First-principles data

Calculations on spinel Ti2LiO4 (double counting: following, kelvin: 600) with r²SCAN+DMFT at 600 K yield a minimum of the magnetic-ion character at the VBM and at the CBM (DMFT, 0 if gapless or if the gap is set by a wide band) of 0.00 %.